Calculations on SrFeRu2O6 (space group Fm-3m) with PET-OMat-S (machine-learned potential) yield a bulk modulus of 163 GPa.

Calculations on the Ag-Ni-Cu compound AgNiCu2 (space group R-3m, #166) with EAM (force field) yield a bulk modulus of 115 GPa.

With MACE-MPA-0 (machine-learned potential), we obtain for the Mo-Ni compound Mo3Ni (space group Pm-3m, #221) (lattice parameters set to Fe3Ni values) a bulk modulus of 602 GPa.

Calculations on potassium manganese cobalt fluoride (K2MnCoF6) (space group P4/mmm, #123) with PET-OMat-S (machine-learned potential) (remark: not the ground state) yield a bulk modulus of 65 GPa.